TASK on r2SCAN geometries run on MgZnO2 (Pmc21) with Mo on 3.12% of the Mg sites (6.6×10²⁰ cm⁻³), ordered alloy, periodic array of neutral dopants, at the undoped r2SCAN lattice, site symmetry 1, no spin-orbit coupling (remark: not checked against measurements; another form is close in energy, and other methods may prefer it; dopant states pin the Fermi level, so the carrier count is an estimate) finished: mean energy of the second-lowest minority-spin Mo d level in the conduction band (above the valence band edge) = 6.78 eV, bottom of the second-lowest minority-spin Mo d level in the conduction band (above the valence band edge) = 6.48 eV, top of the second-lowest minority-spin Mo d level in the conduction band (above the valence band edge) = 7.31 eV, filling of the second-lowest minority-spin Mo d level in the conduction band = 0.0 %, share on Mo of the second-lowest minority-spin Mo d level in the conduction band = 41 %